[PBE+D3] ordered AlP0.2As0.8 (R3m, No. 160): average electron effective mass = 0.33 m₀